formula & system & method & remark & integrated IR absorption intensity per cell, summed over both in-plane polarisations [km/mol] \\
\hline
amorphous SiO2 with 4.1 OH per nm² & band of the Si-O stretch of OH bonded to Si (3 modes per cell) at the reacting site before the step O-H* + SiMe3Cl → O-SiMe3* + HCl, 1.5 nm² cell & PBEsol & not checked against measurements; one small patch, and a learned potential made the glass; rough, from few k-points & 450 \\